Computed values

Compound, Space group, System, Functional, Remark, Result
Sc9HfAl2, P4/mmm, "neutral aluminum monovacancy (V(Al)), 24-atom cell", r2SCAN, -, D(E) averaged from about 0.4 eV below to about 0.4 eV above E_F 1.427 states/eV per atom
PdIn2, Fm-3m, "(111) surface, 11.0 Å film", HISS, doubtful, D(E) averaged from about 0.2 eV below to about 0.2 eV above E_F 0.518 states/eV per atom
LaCr2SiGeC, P4mm, -, PBEsol+DMFT, -, largest long-lived d-shell local moment in the paramagnetic state 0.637 μB; highest instantaneous on-site magnetic moment of the d electrons 1.992 μB; mass enhancement factor 1.645
HfZrPtSe6, P3m1, "neutral platinum-on-selenium antisite defect (Pt(Se)) (site 5 of 6), 36-atom cell, from the pure elements", HSE06, doubtful: it includes the strain energy of another functional's geometry, energy of formation 1.70 eV
Ca2Sc2AlZn7, Pm, far pair, HSE06, doubtful: it includes the strain energy of another functional's geometry, E(pair) − E(isolated defects) -0.023 eV
M'-LuTaO4, -, "gold atom occupying a tantalum lattice site (Au(Ta)), 1 in 4", HSEsol, doubtful, calculated largest gap near E_F 3.085 eV
VPd6Sb, P4/mmm, "neutral palladium monovacancy (v(Pd)) (next to 8 Pd and 4 Sb), 32-atom cell", r2SCAN+D3(BJ)-ATM, -, D(E) averaged from about 0.4 eV below to about 0.4 eV above E_F 0.684 states/eV per atom; spin polarization near the Fermi level 44.45 %; total spin moment m_s of the cell 7.957 μB; maximum atom-resolved spin moment 1.988 μB
(1 1 0)-oriented VRh surface, P4/mmm, 3.8 Å film, r2SCAN+rVV10, -, D(E) averaged from about 0.2 eV below to about 0.2 eV above E_F 1.326 states/eV per atom